| compound | symmetry | method | remark | mixing enthalpy with respect to P-4m2 TaVW4Mo2 and P-4m2 TaVCr4Mo2 [meV per atom] |
|---|---|---|---|---|
| Ta2V2Cr7WMo4 | I-42m | optPBE-vdW | doubtful: it includes the strain energy of another functional's geometry | 10.22 |